Computed values

Q: What does r²SCAN give for the Ni-Sn-Pb compound Ni6SnPb (#65)?
A: The D_calc is 10.88 g cm⁻³, the mean distance to the closest neighbouring atom is 2.601 angstrom, the unit-cell parameter a is 5.372 angstrom, the b is 7.150 angstrom, the c lattice constant is 5.387 angstrom and the average nearest-neighbor distance around Sn (CN = 12) is 2.625 angstrom.

Q: What does SevenNet-0 (machine-learned potential) give for the Zr-Pt compound ZrPt5 (#65) (remark: without LO-TO splitting)?
A: The highest-frequency Γ mode without LO–TO splitting is 150 cm-1.

Task: estimate the HSE06 result for Cs2MoOBr5 (I4mm) (on the lattice of Cs2MoOCl5).
Answer: largest on-site spin moment 0.477 μB

Task: estimate the PBEsol result for the Fe-Ir-Mg compound FeIr2Mg3 (#123) (remark: not the ground state; without LO-TO splitting).
Answer: highest-frequency Γ mode without LO–TO splitting 358 cm-1

Q: What does PBEsol give for the tantalum niobium carbide TaNb2C2 (#127)?
A: The cell volume per atom is 12 A^3/atom.

Task: estimate the HSE06 result for the W-Ni compound WNi4 (#87) (+2% uniaxial strain along [100]).
Answer: lowest Γ-point phonon frequency excluding acoustic modes (imaginary reported as negative) 164.0 cm-1

Task: estimate the r²SCAN result for the copper silicide Cu5Si (#189) (-2% uniaxial strain along [11-20]).
Answer: unit-cell parameter a 4.421 angstrom, c lattice constant 4.140 angstrom, D_calc 8.339 g cm⁻³, mean distance to the closest neighbouring atom 2.483 angstrom, shortest bond length from Cu to its first coordination sphere 2.464 angstrom and distance from Cu to its farthest first-shell neighbor 2.599 angstrom
Experimentally, unstrained Cu5Si (cubic, P4332) has a density of 7.9 g/cm³.

Q: What does PBEsol give for half-Heusler ScPtSb (F-43m) (-2% biaxial strain in the (110) plane)?
A: The cell volume per atom is 20 A^3/atom.

Q: What does HSE06 give for Ca5Se4Te (I4/m)?
A: The second-order elastic constant C13 is 18.74 GPa, the second-order elastic constant C33 is 104.7 GPa, the second-order elastic constant C44 is 26.36 GPa, the Hill-averaged Poisson ratio is 0.224, the polycrystalline longitudinal sound velocity is 4.832 km/s and the transverse acoustic velocity vT in polycrystalline form is 2.882 km/s.

Task: estimate the PET-OMat-S (machine-learned potential) result for Ta3W5 (Im-3m).
Answer: cell volume per atom 17 A^3/atom

Task: estimate the LDA result for In3AlSb4 (I-42m).
Answer: calculated Eg 0.1 eV

Q: What does r²SCAN+rVV10 give for the zirconium telluride ZrTe2 (#166) (-1.2% uniaxial strain along [11-20])?
A: The average DOS within approximately ±0.2 eV of the Fermi level is 0.229 states/eV per atom and the avg. Fermi velocity vF is 4.541 10⁵ m/s.